Simulation summary

r2SCAN+U gives monoclinic Sr5Ca3CoFe7O24 (Cm) an enthalpy of formation of -2.17 eV/atom.
DFT (r2SCAN) gives monoclinic Ca2Ni3Zn2 (C2/m) a width of the photon-energy range with hyperbolic dispersion of 0.00 eV and an average interband dielectric loss factor ε″ over the 800–2500 nm band of 35.
DFT (r2SCAN) predicts that orthorhombic Rh5IrZn6 (Cmmm) has an absorptive part of the interband relative permittivity at 3 eV of 12 and an absorptive part of the interband relative permittivity at 5 eV of 4.4.
DFT (r2SCAN) predicts that the 119Sn Mössbauer spectrum of orthorhombic La3IrSn (Pnma) has an isomeric shift of Sn referred to CaSnO3 or SnO2 of 1.89 mm/s, a QS(Sn) of -0.32 mm/s, a zz component of the Sn electric-field-gradient tensor in its principal axis system of 3.59 ×10²¹ V/m² and a Sn-site field-gradient asymmetry parameter of 0.65.